Calculated properties

amorphous In-Ga-Zn-O (In:Ga:Zn = 1:3:2), O atom (neighbours Ga at 1.82 Å (which has 4 O), Zn at 2.07 Å (4 O), Zn at 2.15 Å (5 O), In at 2.22 Å (5 O); 3.13 Å from the defect) at an O vacancy holding one H (charge -1; as H on metal; the missing O was bonded to 2 Ga and 2 Zn; nearest metals Ga at 1.8 Å, Zn at 2.2 Å, Ga at 2.4 Å, Zn at 3.3 Å and Ga at 3.6 Å)
functional: HSE06 ΔSCF on r2SCAN geometries
remark: not checked against measurements; a learned potential made the glass; metals trap two of the electrons, and in HSE06 such forms are almost never as stable as charge +1; without the cell's charged background, about 0.2 eV higher per unit of positive charge
core-level O 1s binding-energy shift (relative to its element's mean in the defect-free film): -0.95 eV

zinc-blende ZnS(110), with one H2S for each top Zn, a third of them split into SH and H, Si atom (in C5H16NSi, which has no bond to the surface; bonded to 3 C and N) of reacted SiMe3(NMe2) (turned into C5H16NSi (with H from the slab, with no bond to the surface)), coverage 0.82 per nm²
functional: r2SCAN+rVV10
remark: the surface is metastable, as it has a lower form; other products may be lower
shortest bond length Si-C: 1.85 Å
longest bond length Si-C: 1.86 Å
bond length Si-N: 1.85 Å
height above the adsorbate-free surface's top heavy atom: 3.3 Å

m-ZrO₂, Ga replacing Zr paired with Sr replacing Zr (Ga_Zr–Sr_Zr), charge -3, atom: O with 1 Ga at 1.87 Å, 1 Zr at 2.02 Å and 1 Sr at 2.36 Å, 1.9 Å from the defect
functional: PBEsol ΔSCF on r2SCAN geometries
remark: such values missed their lab check
core-level O 1s binding-energy shift (relative to the same site in the perfect crystal): -1.10 eV
core-level O 1s binding-energy shift (relative to the mean over O's sites in the perfect crystal): -1.32 eV

hydroxylated m-HfO₂(1̄11) termination (per nm²: 2.3 terminal OH, 2.3 μ-OH, 2.3 H₂O), O atom (bonded to H and C, and to Hf of the surface) of intact adsorbed MeOH, coverage 0.76 × 10¹⁴ cm⁻²
functional: HSE06 ΔSCF on r2SCAN+rVV10 geometries
remark: its lab check passed, but had no case like this
core-level O 1s binding energy (from the vacuum level of the adsorbate-free surface, calibrated to one measured line): 538.69 eV
core-level O 1s binding-energy shift (relative to the substrate's own line): 3.96 eV

amorphous ZrF₄ model, reaction Zr* + 4 F* + Ga(NMe2)3(g) → Zr vacancy + ZrF3(NMe2)(g) + GaF(NMe2)2(g) at a top Zr atom (originally bonded to 6 F), periodic surface cell, 1.39 nm² in area
functional: RPBE//r2SCAN+rVV10
remark: r2SCAN+rVV10 missed its lab check on which materials etch; one site of one small amorphous model
overall reaction energy per atom removed: 1.62 eV

silicon dangling-bond defect with one germanium, one oxygen and one silicon neighbor close to the interface of SiO₂ on Si₀.₅Ge₀.₅(001) strained to the silicon lattice constant, 0.7 Å into the Si0.5Ge0.5 from interface 2, total charge 0, reaction: Si• + H2O → Si-OH + H
functional: r2SCAN + harmonic transition-state theory
remark: one path at one site in one model; the released atom ends up bonded, not free; the bonds that change differ from those named; only one step of a longer route, starting from an intermediate; only H's modes are counted; no tunnelling; not checked against measurements
kinetic isotope effect on the reverse rate, hydrogen over deuterium (at 125 °C): 2.4
kinetic isotope effect on the reverse rate, hydrogen over deuterium (at 400 °C): 1.9

bulk Al2O3 (R-3c), etch reaction 1/2 Al2O3(s) + 3 HCl(g) + 2 THF(g) → AlCl3(THF)2(g) + 1.5 H2O(g)
functional: ωB97M-V//r2SCAN+rVV10
remark: only r2SCAN+rVV10 has a lab check's verdict
overall reaction energy per atom removed: -0.82 eV

reaction Ti(N(CH3)2)Cl* → TiCl* + N(CH3)2* on N/Ti-terminated TiN(100)
functional: r2SCAN+rVV10//rev-vdW-DF2
remark: the same calculation in rev-vdW-DF2 missed its lab check; an earlier saddle may be higher
activation barrier from the adsorbed reactant: 1.80 eV

bilayer of GaSe-type Ga2SSe (S-Ga-Ga-Se from the bottom) on SnS2 sliding from AbC AbbA to AbC BccB stacking, site letters run upward, cations lowercase and anions uppercase, layers constrained to equal in-plane lattice constants
functional: r2SCAN+rVV10
remark: not checked against measurements
lattice constant: 3.660 Å
biaxial strain of the SnS2 layer: 0.13 %
biaxial strain of the GaSe-type Ga2SSe (S-Ga-Ga-Se from the bottom) layer: -0.12 %
magnitude of the electrostatic potential step across a lone GaSe-type Ga2SSe layer on this lattice: 0.216 V
change in the electrostatic potential step (vacuum above minus below): 7.2 mV
switchable 2D polarization (half the magnitude of the change in the vertical dipole per area): 0.032 pC/m

aqueous-phase Si–N bond cleavage of Si(OSiH₃)(NH₂)₂–NHSiH₃ (silicon oxynitride cluster) by OH⁻ in the presence of N(CH₃)₄⁺, 1 M pre-complexed etchant, +3 explicit H2O, associative route
functional: ωB97M-V/C-PCM//B3LYP-D4
remark: this method missed its lab check
Gibbs energy of the product complex relative to the separated reactants (25 °C): -21.4 kJ/mol

NH3 adsorbed on Ru(10-15) precovered with 2.4 Me-amd per nm², 1.69 nm² cell, Me-amd: N,N'-dimethylacetamidinate
functional: RPBE//rev-vdW-DF2
remark: the same calculation in rev-vdW-DF2 missed its lab check on clean surfaces
adsorption energy (negative if bound): -0.17 eV

amorphous In-Ga-Zn-O (In:Ga:Zn = 2:3:1), O atom (bonded to 3 Ga; 2.59 Å from the defect) at an O vacancy holding one H (charge +1; as H on metal; the missing O was bonded to 2 In and 2 Ga; nearest metals In at 2.1 Å, Ga at 2.2 Å, Ga at 2.4 Å, In at 2.5 Å and Zn at 2.9 Å)
functional: DFT (r2SCAN)
remark: such values missed their lab check; a learned potential made the glass
quadrupole coupling C_Q of ¹⁷O: 5.34 MHz
field-gradient asymmetry η: 0.33

otherwise clean pseudomorphic Si₀.₅Ge₀.₅(001)-2×1 on Si (−2.0% in-plane strain), reaction Si2H5* → SiH2* + SiH3* (decomposition of an adsorbed fragment; the group's SiH3 moves to a surface Si atom that is two bonds from its site, and its Si atom bonds to a surface Ge atom that is two bonds from its site) at the two atoms of one dimer (Si-Si2H5 and Si-H), slab model with a 2.36 nm² lateral cell
functional: r2SCAN+rVV10
remark: not checked against measurements; one random arrangement of the alloy; other bonds change too; the product isn't quite the equation's; the reference surface isn't in its lowest form
reaction energy: 1.54 eV

amorphous oxide of In and Ga in the atomic ratio 1:2, O atom (bonded to 2 In and 1 Ga at 1.80 to 2.25 Å), quenched, defect-free, sample ID 6
functional: LAK on r2SCAN geometries
remark: such values missed their lab check; a learned potential made the glass
quadrupole coupling C_Q of ¹⁷O: 4.22 MHz

β-Si₃N₄ (P6₃/m, no. 176), Zn interstitial (Znᵢ), uncharged
functional: r2SCAN + T-matrix
remark: not checked against measurements; this method makes the pure crystal's conductivity far too high; rough, as an atom is too loosely held to be harmonic
lowest resonant phonon-scattering frequency (sharp or broad, from the scattering phase shifts): 0.92 THz

gaseous GaMe2(AsH3), name: (arsine)dimethylgallium
functional: binary-encounter-Bethe (BEB) theory on G0W0 levels//ωB97X-D3(BJ)
remark: not checked against measurements
electron-impact ionization rate coefficient (Maxwellian electrons, kT = 2 eV): 1.3e-15 m³/s
electron-impact ionization rate coefficient (Maxwellian electrons, kT = 3 eV): 6.5e-15 m³/s
electron-impact ionization rate coefficient (Maxwellian electrons, kT = 5 eV): 3.1e-14 m³/s
electron-impact ionization rate coefficient (Maxwellian electrons, kT = 10 eV): 1.3e-13 m³/s

the product complex of the gas-phase ligand exchange ReF6 + Al(CH3)2Cl → ReClF5 + Al(CH3)2F, doublet
functional: ωB97X-D3(BJ)
Re-F distance (bond that the reaction breaks): 2.08 Å
Re-F Mayer bond order (bond that the reaction breaks): 0.47
Al-Cl distance (bond that the reaction breaks): 3.84 Å
Al-Cl Mayer bond order (bond that the reaction breaks): 0.00
Re-Cl distance (bond that the reaction forms): 2.23 Å
Re-Cl Mayer bond order (bond that the reaction forms): 1.26

Pt(111) surface reaction cyclo[CH(O)CH₂CH₂CHCHCH₂CH₂CH]* → 1,5-cyclooctadiene* + O*, cod: 1,5-cyclooctadiene
functional: harmonic transition-state theory on r2SCAN+rVV10//rev-vdW-DF2
remark: the same calculation in rev-vdW-DF2 missed its lab check on barriers
log10 of the forward rate constant in s⁻¹ (200 °C): 2.5
log10 of the forward rate constant in s⁻¹ (300 °C): 4.4
log10 of the forward rate constant in s⁻¹ (400 °C): 5.8
log10 of the backward rate constant in s⁻¹ (300 °C, per site at unit coverages): 1.0

bilayer of α-In2Se3-type In2Te3 (fourfold side down) in AbBcA CbBaC stacking, anion positions in capital letters, lowest atomic plane first
functional: optB86b-vdW
remark: not checked against measurements; rough, as the gap is nearly or fully closed; a layer's own planes slip at some shifts, so it may keep its form only by symmetry
valence band maximum relative to the vacuum above: -5.597 eV
conduction band minimum relative to the vacuum above: -5.561 eV

amorphous oxide of Ga and Zn in the atomic ratio 2:1, Zn atom (bonded to 4 O; to 3 O without the defect; 3.71 Å from the defect) at an O vacancy (charge 0; the missing O was bonded to 2 Ga and 1 Zn; nearest metals Ga at 1.6 Å, Zn at 1.8 Å, Ga at 2.3 Å, Ga at 2.5 Å and Zn at 3.4 Å)
functional: DFT (r2SCAN)
remark: such values missed their lab check; a learned potential made the glass
quadrupole coupling C_Q of ⁶⁷Zn: 30.5 MHz
field-gradient asymmetry η: 0.66

amorphous oxide of In and Zn in the atomic ratio 2:1, O atom (bonded to 3 In and 1 Zn at 2.03 to 2.21 Å), quenched, defect-free, sample ID 3
functional: r2SCAN with semicore states
remark: such values missed their lab check; a learned potential made the glass
quadrupole coupling C_Q of ¹⁷O: -2.35 MHz

dissociative electron ionisation of an isolated Fe(CO)₃(PF₃) molecule into Fe(CO)₂(PF₃)⁺, neutral CO and 2 outgoing electrons
functional: r2SCAN-D4//ωB97X-D3(BJ)
remark: not checked against measurements; a ground state's spin is unsure
thermochemical threshold energy at 0 K: 9.51 eV

clean Ge(100)-p(2×2) surface with asymmetric dimers, surface Ge atom (bonded to 3 Ge, and to C of the adsorbate; 0.5 Å below the adsorbate-free surface's top heavy atom) beside intact adsorbed acetone, coverage 0.78 × 10¹⁴ cm⁻²
functional: r2SCAN on r2SCAN+rVV10 geometries
Bader charge of Ge (ground state): 0.24 e
Bader charge of Ge (with the core hole, counting its charge): -0.09 e

Al diffusion along the Σ17 (530)[001] symmetric tilt grain boundary in bcc Mo
functional: DFT (PBEsol)
remark: the same calculation in r2SCAN missed its lab check
segregation energy from its most stable site in bulk Mo (negative if bound): -0.11 eV

P-4m2 Si₃Ge with 7.5×10²⁰ Be atoms/cm³ occupying 6.25% of the Ge positions, long-range-ordered alloy, regularly spaced neutral dopants, constrained to the pristine r2SCAN cell
functional: DFT (r2SCAN)
remark: not checked against measurements
mean linear lattice strain if the cell were freed: -0.238 %
lattice strain along c if the cell were freed: -0.133 %
lattice strain perpendicular to c if the cell were freed: -0.290 %
linear lattice strain per dopant density: -3.16 Å³
calculated change in the band gap from the dopants' lattice strain alone: -0.024 eV

thermal ALD of NiAl on Al-terminated NiAl(100) from Ni(CH2CHCH2)Cp, then Al(CH3CH(CH2)CH3)3, doses: 10 Pa for 2 s then 100 Pa for 10 s, with 5 s purges
functional: a mean-field microkinetic model on rev-vdW-DF2 (worse than guessing on published processes)
remark: this model missed its lab check; growth from the precursor alone may be false; the precursor already loosens a ligand as it lands; the model has no sink for the precursor's carbon, so any that stays limits growth; by-products leave only because the model's crowding weakens their binding; growth, with solid C favoured; the co-reactant alone keeps depositing its own metal; not yet steady
net Al growth per cycle (300 °C): 0.27 atoms/nm²
net Ni growth per cycle (300 °C): 0.20 atoms/nm²

KTaO₃ (Pm3̄m, no. 221), cubic perovskite, uniaxial tensile stress along [110], all other stress components zero
functional: DFT (r2SCAN)
remark: run without spin, though a magnetic state lies lower at the highest stress; past the first instability in r2SCAN
transverse strain (perpendicular to the load and to [001], at 1% tensile strain): -0.4 %
transverse strain (perpendicular to the load and to [001], at 2.5% tensile strain): -1.0 %
transverse strain (perpendicular to the load and to [001], at 5% tensile strain): -1.9 %
transverse strain (perpendicular to the load and to [001], at 7.5% tensile strain): -2.7 %
transverse strain (perpendicular to the load and to [001], at 10% tensile strain): -3.3 %
transverse strain (perpendicular to the load and to [001], at 12.5% tensile strain): -3.8 %

polar Pca2₁ HfO₂ containing Ba on 6.25% of cation sites together with compensating O-site vacancies on 3.12% of O sites, (001) film, 0% biaxial strain, Hf₃₀Ba₂O₆₂ SQS cell, homogeneous polarization switching via Pbcm with O crossing the cation planes
functional: r2SCAN+rVV10
volume per cation site (at the transition state): 33.31 Å³
calculated band gap (at the transition state): 4.05 eV

adsorbed Al(CH₃)₂ on RhAl(110) (mixed Al/Rh termination, C precoverage 8.9 nm⁻²), slab area 1.01 × 10⁻¹⁴ cm² per cell
functional: rev-vdW-DF2
remark: the surface itself rearranges; the layer rearranges into a lower form than its reference; the layer has a lower arrangement that the search missed; may include a further rebuilding of the surface; the layer is metastable
net Bader charge on the adsorbate: 0.69 e
work function change on adsorption: -0.31 eV
highest harmonic wavenumber of the adsorbate: 3029 cm-1

CH₃N(CH₃)CHCH adsorbate on the Co/Si-terminated CoSi₂(110) facet
functional: rev-vdW-DF2
net Bader charge on the adsorbate: -0.58 e
work function change on adsorption (one adsorbate per 1.21 nm²): -1.05 eV
highest harmonic wavenumber of the adsorbate: 3056 cm-1

bare GaAs(001)-c(4×4)α, reaction GaCl3(g) → GaCl2* + Cl* (dissociative adsorption; GaCl2 goes to the As atom and Cl to the Ga atom) at the two atoms of one dimer (bare Ga and bare As), central dimer of the block, 1.28 nm² surface cell
functional: RPBE//r2SCAN+rVV10
remark: not checked against measurements
adsorption energy before reaction (negative if bound): -0.33 eV
reaction energy (from the separated reactants to the product): -0.12 eV

Ta₂AlC (P6₃/mmc, no. 194), N bound to the C vacancy, N coordinated by 6 Ta, vacancy formation energy included, N referenced to N₂ gas and removed C to elemental C
functional: RPBE on rescaled r2SCAN geometries
remark: not checked against measurements
solution energy (without zero-point energy): 0.11 eV
solution energy (with zero-point energy from r2SCAN): 0.14 eV